Simulation summary

[r2SCAN+rVV10] KAcSiSe4 [P21/m, #11]: field gradient Vzz (K) = 0.74 ×10²¹ V/m², field gradient's asymmetry (K) = 0.70, quadrupole coupling size (K) = 1.08 MHz, highest NQR line (K) = 0.580 MHz, field gradient Vzz (Ac) = -17.5 ×10²¹ V/m², field gradient's asymmetry (Ac) = 0.71
[r2SCAN+rVV10] Tl3CmS3 [P21/m, #11]: nearest neighbours (Cm–S) = 2.76 Å, nearest neighbours (Tl–S) = 2.91 Å
[r2SCAN shifted to the HSE06 gap] Rb3EuSi2O7 [P63/mmc]: refractive index at long wavelengths = 1.63, electronic permittivity = 2.64, refractive index at 589 nm = 1.65, birefringence at long wavelengths = 0.005, birefringence at 589 nm = 0.004, Abbe number = 31
[r2SCAN+U] BaMgCoF6 [C2/c, #15]: mean Bader basin volume (Ba) = 26.0 Å³, mean Bader basin volume (Mg) = 4.5 Å³, mean Bader basin volume (Co) = 9.3 Å³, mean Bader basin volume (F) = 16.0 Å³
[r2SCAN shifted to the HSE06 gap] ThAu2P2 [P-3m1]: computed onset above band gap = 0.60 eV, onset of direct absorption at 10 per μm = 1.18 eV, direct absorption at 589 nm = 64 per μm, efficiency of an ideal solar cell 0.5 μm thick by direct absorption = 8.3 %
[HSE06] Rb2PtS2 [Immm]: computed band gap = 2.41 eV
[r2SCAN] yttrium sulfate [Pbcn, #60]: computed band gap = 6.53 eV
[r2SCAN] PbTiTaO6 [P-31c, #163]: computed band gap = 0.00 eV
[r2SCAN] La2MgIr3Si4 [P-4m2, #115]: interband ε2 (0.5 eV) = 59, interband ε2 (0.75 eV) = 56, interband ε2 (1 eV) = 35, interband ε2 (1.25 eV) = 27, interband ε2 (1.5 eV) = 21, interband ε2 (2 eV) = 11
[r2SCAN+rVV10] Ra2SrCl6 [Immm, #71]: electron density of states mass = 0.39 m_e, effective density of conduction states at 300 K = 6e+18 per cm³, distance to the next conduction band = 0.59 eV, hole mass = 2.3 m_e, hole density of states mass = 5.3 m_e, effective density of valence states at 300 K = 3.1e+20 per cm³
[r2SCAN] Ca3Au2Al9 [Immm, #71]: colour CIELAB (L*) = 82, colour CIELAB (a*) = 0.00, colour CIELAB (b*) = 0.00, colour CIELAB (C*) = 0.00
[r2SCAN] AuBi [Cmcm, #63]: states at the Fermi level = 0.42 per eV per atom
[r2SCAN] YAg3Ti4O12 [Im-3, #204]: net moment = 0.10 μB per atom
[r2SCAN] CrFe2Ir [I-4m2]: states at Fermi level with spin-orbit coupling = 0.64 per eV per atom, cohesive energy with spin-orbit coupling = 4.86 eV/atom
[r2SCAN+U+rVV10] copper(II) bromide [C2/m, #12]: mean spins with what they induce (Cu) = 1 μB
[r2SCAN+rVV10] PuHfCl6 [C2/m, #12]: volume = 27.4 Å³ per atom
[HSE06] Cs2Pb2Br5F [Amm2, #38]: computed band gap = 2.73 eV
[r2SCAN] LiAgSO4 [I-4, #82]: r2SCAN gap without the coupling = 3.28 eV
[r2SCAN] BaPdP2 [Cmcm, #63]: width of hyperbolic range = 0.00 eV, mean interband ε2 from 800 to 2500 nm = 24
[r2SCAN+U] trirutile cobalt tantalate: field gradient Vzz (Co) = -9.23 ×10²¹ V/m², field gradient's asymmetry (Co) = 0.16, quadrupole coupling size (Co) = 93.7 MHz, highest NQR line (Co) = 20.0 MHz, field gradient Vzz (Ta) = 8.04 ×10²¹ V/m², field gradient's asymmetry (Ta) = 0.68
[r2SCAN+rVV10] InSb2Te [C2/m, #12]: absorption of a small sphere in water (400 to 700 nm) = 9.4 μm²/μm³, absorption of a small sphere in water (700 to 1350 nm) = 2.1 μm²/μm³
[r2SCAN] Zr5AgBi3 [P63/mcm, #193]: interband ε2 (0.5 eV) = 67, interband ε2 (0.75 eV) = 42, interband ε2 (1 eV) = 35, interband ε2 (1.25 eV) = 26, interband ε2 (1.5 eV) = 23, interband ε2 (2 eV) = 19
[r2SCAN] Sc3Ni4Ge2Si2 [Immm, #71]: unscreened plasma energy of free electrons = 2.78 eV, least unscreened plasma energy over polarisations = 2.20 eV, lowest plasmon = 17.46 eV, sunlight absorbed by an opaque piece = 50 %, daylight through a 10 nm film = 23 %, width of hyperbolic range = 0.00 eV
[r2SCAN+rVV10] Zr4BBr6 [Pbam, #55]: volume = 26.2 Å³ per atom